- Mg$_2$SnTiO$_6$ in Pmm2, no. 25: MACE-MPA-0 (machine-learned potential) formation energy -2.39 eV per atom